First-principles data

According to HSE, a Li–Zn defect pair (Li_{i}–Zn_{Si}) in Si (silicon) (charge 0, spin 1/2, about C1 symmetry, nucleus: Li with 1 Zn at 2.38 Å and 9 Si at 2.49 to 2.84 Å, part of the defect, 2.68 Å from the atom with the most spin) (remark: probably depends on the cell's size) has a principal ⁷Li hyperfine value (smallest in size) of -1.53 MHz, a principal ⁷Li hyperfine value (middle in size) of -2.40 MHz and a principal ⁷Li hyperfine value (largest in size) of -3.44 MHz.
At the HSE level, a vacancy–Li defect pair (V_{Zn}–Li_{Zn}) in ZnO (zinc oxide) (charge -1, spin 1, about C1 symmetry, nucleus: Li with 4 O at 1.92 to 1.99 Å, part of the defect, 1.99 Å from the atom with the most spin) shows a principal ⁷Li hyperfine value (smallest in size) of 1.44 MHz, a principal ⁷Li hyperfine value (middle in size) of -2.51 MHz and a principal ⁷Li hyperfine value (largest in size) of -3.33 MHz.